First-principles data

With DFT (r2SCAN), we obtain for BeLi$_2$SiTe$_4$ (I$\bar{4}$2m, tetragonal) (remark: doubtful) a hole effective mass (harmonic mean over directions) of 0.804 m0.

With DFT (r2SCAN), we obtain for intermetallic CoPd$_7$ (Fm$\bar{3}$m, cubic) an average volume per atom of 14.6 Å^3/atom.

With rVV10, we obtain for intermetallic Fe$_7$Ni$_2$ (P$\bar{3}$m1, trigonal) (+3.6% biaxial strain parallel to (0001), zero out-of-plane strain) a strain energy of 38.07 meV per atom and an average in-plane stress (σ$_{xx}$ + σ$_{yy}$)/2 (tensile > 0) of 13.18 GPa.

When FePt3 (isoferroplatinum, Pm-3m) is measured, the density is 18.42 g/cm³ (calculated from X-ray cell). Calculations on intermetallic FePt$_3$ (I4/mmm, tetragonal) with DFT (PBEsol) yield a density of 18.59 g/cc, an average nearest-neighbor distance of 2.725 Å, a cell length a of 3.856 Å, a cell parameter along the c axis of 7.703 Å and a Pt-site bond length averaged over the 12 nearest neighbours of 2.725 Å.

With r2SCAN+D3(BJ), we obtain for BiSb$_3$P$_4$Se$_4$ (P1, triclinic) an average volume per atom of 28.3 Å^3/atom.

Calculations on the titanium nickel arsenide TiNi$_5$As (P4/mmm, tetragonal) with DFT (r2SCAN) yield a cell length a of 3.622 Å, a cell parameter along the c axis of 6.537 Å, a density of 8.059 g/cc and an average nearest-neighbor distance of 2.402 Å.

With r2SCAN+SOC, we obtain for the tantalum zinc nitride Ta$_3$ZnN (Cmcm, orthorhombic) (P = 2 GPa) a density of states within about 0.2 eV of the Fermi energy of 0.321 states/eV per atom.

With hybrid DFT (HSE06), we obtain for In$_2$Ga$_2$NAs$_3$ (P3m1, trigonal) a density of states within about 0.2 eV of the Fermi energy of 0.086 states/eV per atom.

Calculations on the lithium lanthanum ruthenium oxide LiLa$_2$RuO$_6$ (P2$_1$/c, monoclinic) (uniaxial [100] strain of +2%, laterally clamped) with hybrid DFT (HSE06) yield a magnetization M of 0.30 Bohr magnetons per atom.

Calculations on the yttrium gallium bromide YGaBr$_6$ (Fm$\bar{3}$m, cubic) with LAK yield an average volume per atom of 38.0 Å^3/atom.

Calculations on Ir$_8$Te$_5$S$_7$ (P1, triclinic) with LAK yield an absorption edge at α = 10 μm⁻¹ of 1.229 eV, an optical reflectivity at a wavelength of 589 nm of 49.03 %, a real part of the complex refractive index at 589 nm of 4.457, an imaginary refractive index (589 nm) of 2.280, a real part of the complex refractive index at 193 nm of 1.802 and an imaginary refractive index (193 nm) of 2.083.

With r2SCAN+rVV10, we obtain for the platinum oxide Pt$_5$O$_8$ (F$\bar{4}$3m, cubic) (remark: doubtful: the gap is so narrow that the bands may be inverted) a hole effective mass (harmonic mean over directions) of 2.976 m0.

Calculations on Ru$_2$PdNi$_3$GeSi$_2$ (Amm2, orthorhombic) (Amm2 configuration, 33% heteroatomic pairs) with PET-OMat-S (machine-learned potential) yield an average volume per atom of 12.7 Å^3/atom.

Calculations on HfV2N (P4/nmm) with DFT (r2SCAN) yield a density of states within about 0.2 eV of the Fermi energy of 0.827 states/eV per atom.

With HLE17, we obtain for CaAg2Al (P63/mmc) a density of states within about 0.2 eV of the Fermi energy of 0.453 states/eV per atom.

Calculations on Nb3ZnIn2 (P4/mmm) (on the lattice of Zr3ZnIn2) with SG4 yield an elastic stiffness c44 of 62.59 GPa, a Poisson's ratio (Voigt–Reuss–Hill average) of 0.272, a v$_L$ (polycrystal) of 4.173 km s⁻¹, a transverse acoustic velocity v$_T$ in polycrystalline form of 2.334 km s⁻¹ and a Debye temperature from elastic constants of 284.3 K.

Calculations on SnTeSe$_4$ (C2/m, monoclinic) with HSE06+D3(BJ) yield an electron effective mass m* of 0.24 m0.

With r2SCAN+D4, we obtain for C4Br2F6Te (C2/c) (on the lattice of C4Cl2F6Te) an electron effective mass m* of 3.41 m0.

Calculations on MoZn2 (Cmcm) with N12 yield an average volume per atom of 14.5 Å^3/atom.

Calculations on SnSi6C2Ge5 (R3m) with PET-OMAD-S (machine-learned potential) yield an E$_f$ of 0.25 eV per atom.

Calculations on CH$_8$N$_4$O$_4$S (P$\bar{1}$, triclinic) (P = 1 GPa) with optB88-vdW yield a calculated band gap of 5.27 eV.

With mBJ, we obtain for Cu2SO3 (P21/c) (+1.6% biaxial strain in the (010) plane) a calculated smallest direct gap of 2.260 eV.

With PBEsol+SOC, we obtain for PuRu2Si2 (Fmmm) (+2.4% biaxial strain in the (001) plane) (remark: not the ground state) a magnetization M of 0.00 Bohr magnetons per atom.

With BEEF-vdW, we obtain for KNaPH (P3m1, trigonal) an electron effective mass m* of 0.26 m0.

Calculations on the lanthanum tin bromide La$_2$SnBr$_2$ (P$\bar{3}$m1, trigonal) with r2SCAN+D3(BJ) yield a calculated band gap of 0.39 eV.

With HSE03, we obtain for the calcium indium arsenide CaIn$_2$As$_2$ (P6$_3$/mmc, hexagonal) a calculated band gap of 0.34 eV.

Calculations on intermetallic MnFe$_2$CoNi (Fmm2, orthorhombic) (uniaxial strain ∥ [010]: +1%) with HSE12s yield a magnetization M of 2.48 Bohr magnetons per atom.

With DFT (PBEsol), we obtain for the palladium indium tin antimonide Pd$_4$InSn$_2$Sb (Pmm2, orthorhombic) a density of states within about 0.2 eV of the Fermi energy of 0.402 states/eV per atom, a Voigt–Reuss–Hill shear modulus of 30.46 GPa, an E$_{VRH}$ of 84.25 GPa, a Poisson's ratio (Voigt–Reuss–Hill average) of 0.383, a v$_L$ (polycrystal) of 3.995 km s⁻¹ and a transverse acoustic velocity v$_T$ in polycrystalline form of 1.741 km s⁻¹.

Experimentally, unstrained RbPrS2 (α-NaFeO2 type, R-3m) has a = 4.222, c = 22.87 Å (X-ray diffraction). Calculations on the rubidium praseodymium sulfide RbPrS$_2$ (R$\bar{3}$m, rhombohedral) (ε$_{biax}$ = -0.75% in the (0001) plane) with DFT (PBEsol) yield a cell length a of 4.117 Å, a cell parameter along the c axis of 22.79 Å, a density of 4.325 g/cc, an average nearest-neighbor distance of 2.933 Å, a min. Pr–1NN distance of 2.807 Å and a distance from Pr to its farthest first-shell neighbor of 2.807 Å.

With DFT (r2SCAN), we obtain for intermetallic MgZrPdIn (F$\bar{4}$3m, cubic) a calculated band gap of 0.00 eV.

With rVV10, we obtain for C18H18Cl2N2O2 (P-1) (-3% biaxial strain in the (010) plane, other dimensions held) a calculated band gap of 2.63 eV.

Calculations on the lead technetium oxide Pb$_2$TcO$_4$ (I4/mmm, tetragonal) with MACE-MPA-0 (machine-learned potential) yield an average volume per atom of 14.3 Å^3/atom.